Compound; Space group; Method; Result
ZrAl2Ge; I4/mmm; r²SCAN; "nearest-neighbour Al–Al distance 2.75 Å; Zr–Ge nearest-neighbor distance 2.75 Å"
monoclinic MgFe₂I₈; C2/m; r2SCAN+U+rVV10; "Fe–I nearest-neighbor distance 2.50 Å; Mg–I nearest-neighbor distance 2.91 Å"
tetragonal Li₂LaCeO₂Se₂; P4mm; r²SCAN; "Ce–O nearest-neighbor distance 2.36 Å; La–O nearest-neighbor distance 2.38 Å; Li–Se nearest-neighbor distance 2.55 Å"
orthorhombic Y₂Au; Cmc2₁; r²SCAN; Y–Au nearest-neighbor distance 2.94 Å
monoclinic ZnCoTe₃O₈; C2; r2SCAN+U; "Te–O nearest-neighbor distance 1.88 Å; Zn–O nearest-neighbor distance 2.01 Å; Co–O nearest-neighbor distance 2.02 Å"
triclinic Li₂Fe₂TiO₅; P1; r2SCAN+U; "Ti–O nearest-neighbor distance 1.90 Å; Li–O nearest-neighbor distance 2.01 Å; Fe–O nearest-neighbor distance 2.03 Å"
cubic ScNiPdGa; F4̄3m; r²SCAN; "Ni–Ga nearest-neighbor distance 2.68 Å; Sc–Ni nearest-neighbor distance 2.68 Å; Sc–Pd nearest-neighbor distance 2.68 Å"
triclinic C₈H₁₀KNO₆S; P1̄; r2SCAN+rVV10; "O–S nearest-neighbor distance 1.45 Å; K–O nearest-neighbor distance 2.68 Å"
tetragonal Fe₄Ir₁₅Pd; P4/mmm; r²SCAN; "Fe–Ir nearest-neighbor distance 2.66 Å; nearest-neighbour Ir–Ir distance 2.68 Å; Ir–Pd nearest-neighbor distance 2.70 Å"
orthorhombic Sr₃Au₂Zn₃; Cmcm; r²SCAN; "nearest-neighbour Zn–Zn distance 2.55 Å; Au–Zn nearest-neighbor distance 2.63 Å; Sr–Zn nearest-neighbor distance 3.26 Å; Sr–Au nearest-neighbor distance 3.27 Å"
tetragonal Y₂ZrIr₄Ga₃; P4̄m2; r²SCAN; "Ir–Ga nearest-neighbor distance 2.47 Å; Zr–Ir nearest-neighbor distance 2.64 Å; Y–Ga nearest-neighbor distance 3.12 Å"
trigonal CsAgCeBr₆; P3̄1c; r2SCAN+rVV10; "Ce–Br nearest-neighbor distance 2.79 Å; Ag–Br nearest-neighbor distance 2.84 Å; Cs–Br nearest-neighbor distance 3.56 Å"